Calculated properties

When ordered Cs$_{0.5}$K$_{1.5}$S (space group P-4m2) is calculated with r2SCAN+rVV10, the electron DOS effective mass is 0.37 mₑ, the N$_C$ (300 K) is 5.7e+18 cm^-3, the CB1–CB2 separation is 0.76 eV, the hole effective mass is 2.7 mₑ, the DOS effective mass m*$_{DOS}$ (holes) is 2.6 mₑ and the 300 K effective density of valence-band states N$_V$ is 1e+20 cm^-3.
We ran r2SCAN+U on FeCr$_2$Ti$_3$(PO$_4$)$_6$ (space group P1) and found that its electron DOS effective mass is 13 mₑ, its N$_C$ (300 K) is 1.2e+21 cm^-3, its energy separation to the next conduction band of the same spin is 0.05 eV, its energy distance to the bottom of the conduction band of opposite spin is 0.01 eV, its DOS effective mass m*$_{DOS}$ (holes) is 17 mₑ and its 300 K effective density of valence-band states N$_V$ is 1.8e+21 cm^-3.